gaseous SeCl(NEt2), name: chloro(diethylamido)selenium; B2GP-PLYP-D3(BJ)//ωB97X-D3(BJ) (remark: not checked against measurements); vertical ionisation energy (VIE) 8.49 eV; adiabatic electron affinity EA_ad (anion fragments into a weakly bound complex) 1.76 eV; vertical detachment energy of the anion (weakly bound fragments) 4.20 eV